Simulation summary

## L12 Fe₃Ga [Pm3̄m], ε_[110] = +1%, uniaxial
HSE06 results
net spin moment: 1.99 μB per atom

## PbSn₂S₃ (lead tin sulfide) [P3̄m1], ε_[11̄00] = -1.5%, uniaxial
MACE-MPA-0 (machine-learned potential) results
E_strain: 0.765 meV per atom
tension-positive uniaxial stress: -0.625 GPa

## V-W-Mn compound VWMn₄ [P3̄m1], in the NbWMn₄ lattice
PBEsol results
bulk modulus: 235 GPa

## SrSe₂ (strontium selenide) [C2/c]
r2SCAN results
bulk modulus: 38 GPa

## In2PSb [P-4m2]
PBEsol results
near-Fermi-level density of states (DOS, window half-width ≈ 0.2 eV): 0.391 states/eV per atom
average Fermi velocity: 9.807 10⁵ m/s

## Ga4In3P5As2 [R3m], +3% biaxial strain in the (0001) plane, other dimensions held
PBEsol results
E_strain: 19.86 meV per atom
mean in-plane stress σ_∥ (positive = tensile): 4.397 GPa

## C₁₂H₁₄N₄O₆Zn [P1̄], at 1 gigapascals
r2SCAN+D4 results
effective mass of electrons: 1.64 m₀

## Zr-Pt-Ag compound ZrPt₅Ag₂ [I4/mmm]
MACE-MPA-0 (machine-learned potential) results
bulk modulus: 154 GPa

## ordered RhIn₀.₂Al₀.₈ [P4/mmm]
PBEsol results
near-Fermi-level density of states (DOS, window half-width ≈ 0.2 eV): 0.274 states/eV per atom
G_Hill: 98.51 GPa
E_VRH: 253.9 GPa
second-order elastic constant C11: 347.9 GPa
second-order elastic constant C12: 112.0 GPa
second-order elastic constant C13: 149.0 GPa

## Ba3V2O7 [I4/mmm], spins ferromagnetic
r2SCAN results
average volume per atom: 13.8 Å3/atom

## Hf₂N₂Se [Immm]
HSE12 results
theoretical minimum direct band gap: 3.222 eV
median of the energy distribution of optical transitions: 6.486 eV

## Y-Ir-Pb compound Y₄Ir₇Pb₆ [Im3̄m]
vdW-DF3-opt1 results
near-Fermi-level density of states (DOS, window half-width ≈ 0.4 eV): 0.419 states/eV per atom

## YLu₂TaO₇ (yttrium lutetium tantalum oxide) [Cmcm], (001) in-plane biaxial strain of +2.25%
TASK results
theoretical band gap: 4.47 eV

## BaAl2ZrO6 [P21/c], at 5 GPa
r2SCAN+rVV10 results
effective mass of electrons: 0.90 m₀

## VSn₃S₄Te₄ [P3m1]
rVV10 results
enthalpy of formation: -0.27 eV per atom

## CuNiO₂ (copper nickel oxide) [Pmmm], ε_[010] = -0.5%, uniaxial
r2SCAN results
near-Fermi-level density of states (DOS, window half-width ≈ 0.4 eV): 0.496 states/eV per atom
E_strain: 0.177 meV per atom
tension-positive uniaxial stress: -1.016 GPa

## Au-Mg compound Au₄Mg₃ [Immm]
SevenNet-l3i5 (machine-learned potential) results
remark: without LO-TO splitting
highest Γ-point phonon frequency: 253 cm^-1

## ZnAl₂S₂TeSe [P1], in the ZnGa₂S₂TeSe lattice
r2SCAN results
absorption edge at α = 10 μm⁻¹: 3.552 eV
reflectance (589 nm): 19.75 %
refractive index at 589 nm: 2.600
optical extinction coefficient at a wavelength of 589 nm: 0.000
refractive index at 193 nm: 2.358
optical extinction coefficient at a wavelength of 193 nm: 2.054

## Ti-Fe-Ga compound Ti₂FeGa [F4̄3m], in the Mn₂FeGa lattice
PBEsol+SOC results
near-Fermi-level density of states (DOS, window half-width ≈ 0.2 eV): 1.313 states/eV per atom
highest spin moment of any atom: 0.001 Bohr magnetons

## LaSeBr [Pnma]
r2SCAN results
enthalpy of formation: -2.33 eV per atom

## Gd2BiO2 [I4/mmm], +1% biaxial strain in the (001) plane
PBEsol results
average volume per atom: 20.5 Å3/atom

## RaAgSF [P4/nmm]
r2SCAN results
average volume per atom: 22.4 Å3/atom

## FeNiMn₂O₆ (iron nickel manganese oxide) [R3], in the FeNiTi₂O₆ lattice
PBEsol results
remark: doubtful: the run may have ended in a false, metastable or unconverged electronic or spin state
near-Fermi-level density of states (DOS, window half-width ≈ 0.2 eV): 0.967 states/eV per atom
spin polarization near E_F: -22.28 %
highest spin moment of any atom: 3.735 Bohr magnetons

## Sr3Ru2O7 [I4/mmm]
HISS results
theoretical band gap: 0.00 eV

## Cs₂TaOI₅ [I4mm]
HSE06 results
theoretical minimum direct band gap: 2.084 eV
harmonic mean of the directional hole effective masses: 0.898 m₀

## Cd₂MgS₃ (cadmium magnesium sulfide) [Cc]
r2SCAN0 results
theoretical band gap: 3.88 eV

## FeGe₂SeTe₂ [Immm]
PBEsol+DMFT results
remark: not the ground state
largest long-lived d-shell local moment in the paramagnetic state: 3.873 Bohr magnetons
maximum short-time (τ = 0) d-shell moment: 3.905 Bohr magnetons

## Mo-Ru-Co compound Mo₂RuCo [P4/mmm]
PBEsol results
average volume per atom: 13.4 Å3/atom

## Ir-Ag-Cu-Al compound IrAgCu₂Al₄ [P3m1], ε_[0001] = -0.8%, uniaxial
MN12-L results
near-Fermi-level density of states (DOS, window half-width ≈ 0.2 eV): 0.225 states/eV per atom

## LaY₅Sc₂O₁₂ (lanthanum yttrium scandium oxide) [P1]
HSE06 results
absorption edge at α = 10 μm⁻¹: 6.436 eV
reflectance (589 nm): 10.16 %
refractive index at 589 nm: 1.936
optical extinction coefficient at a wavelength of 589 nm: 0.000
refractive index at 193 nm: 2.647
optical extinction coefficient at a wavelength of 193 nm: 0.137

## Si₂H₄O₂SSe [Pc]
GLLB-SC results
harmonic mean of the directional hole effective masses: 2.993 m₀

## Sn3As2Se6 [P-31m], on the lattice of Sn3Sb2Se6
PBEsol results
near-Fermi-level density of states (DOS, window half-width ≈ 0.4 eV): 0.191 states/eV per atom